Al in Fm-3m, randomly placed I atoms on Al sites, 5.8 per 100 lattice sites; GGA-PBEsol (remark: the lattice partly rebuilt itself on relaxing; a cell changed shape, which a film might not allow); typical I–I nearest-neighbor distance 3.61 Å; typical distance d(I–Al) to the closest Al atom 2.84 Å; typical Al–Al nearest-neighbor distance 2.75 Å